- Cu2MnGeTe4 in I-42m: r2SCAN+rVV10 Ge 4p electron count per atom (filled states) 2.4, Te 5s electron count per atom (filled states) 1.8, band center ε_5s − E_VBM of occupied Te states -11.74 eV, Te 5p electron count per atom (filled states) 4.6, band center ε_5p − E_VBM of occupied Te states -3.29 eV
- PrAs in P4/mmm: r2SCAN+rVV10 ρλ along the worst axis 49.3 ×10⁻¹⁶ Ω m²